Computed values

Calculations on a (010) slab of ZrTi2WN2 (Amm2, orthorhombic) (film thickness 6.9 Å) with MS0 yield a density of states N(E) averaged over approximately E_F ± 0.2 eV of 0.722 states/eV per atom.
With MS-PBEl, we obtain for a (100) slab of BaPd2Al (Pmmn, orthorhombic) (film thickness 6.5 Å) a density of states N(E) averaged over approximately E_F ± 0.2 eV of 0.480 states/eV per atom.
With DFT (PBEsol), we obtain for a (001) thin film of Mo (approx. thickness 8 Å, Nb instead of the outermost Mo) a density of states N(E) averaged over approximately E_F ± 0.2 eV of 1.080 states/eV per atom.
Calculations on a (001) slab of Nb2O2F3 (C2/c, monoclinic) (film thickness 13.4 Å) with DFT (PBEsol) yield a density of states N(E) averaged over approximately E_F ± 0.2 eV of 0.337 states/eV per atom.
With DFT (PBEsol), we obtain for a (10-10) slab of HfZr2C3 (P-3m1, trigonal) (film thickness 14.2 Å) a density of states N(E) averaged over approximately E_F ± 0.2 eV of 0.376 states/eV per atom.
Calculations on a (11-20) slab of IrCo4Ni3 (P3m1, trigonal) (film thickness 6.3 Å) with HSE12s (remark: doubtful: the cells may be in different spin or electronic states, so their differences needn't come from the stated change) yield a density of states N(E) averaged over approximately E_F ± 0.2 eV of 0.160 states/eV per atom, a spin polarization near the Fermi level of 38.74 % and a largest single-site spin moment (m_max) of 2.436 μB.
With r2SCAN+SOC, we obtain for PdAu2Sn4 (C2/m, monoclinic) a density of states N(E) averaged over approximately E_F ± 0.2 eV of 0.331 states/eV per atom.
Calculations on B2 SmRh with PBEsol+SOC yield a density of states N(E) averaged over approximately E_F ± 0.2 eV of 4.684 states/eV per atom, a largest single-site spin moment (m_max) of 5.273 μB and a largest magnitude of the atomic orbital moment μ_L of 2.067 μB.
Calculations on a (10-10) slab of Mg3Sc3Pd2Au (P-62m, hexagonal) (film thickness 12.4 Å) with DFT (PBEsol) yield a density of states N(E) averaged over approximately E_F ± 0.2 eV of 0.877 states/eV per atom.
Calculations on a (100) slab of TaRh (Pmma, orthorhombic) (film thickness 20.4 Å) with PBEsol+SOC yield a density of states N(E) averaged over approximately E_F ± 0.2 eV of 0.734 states/eV per atom.
With rMS-RPBEl, we obtain for a (110) slab of Ti3Ir (Fm-3m, cubic) (film thickness 6.6 Å) a density of states N(E) averaged over approximately E_F ± 0.2 eV of 1.464 states/eV per atom.
With DFT (PBEsol), we obtain for a (110) slab of CaMg5Y4 (P4/mmm, tetragonal) (film thickness 10.7 Å) a density of states N(E) averaged over approximately E_F ± 0.2 eV of 1.150 states/eV per atom.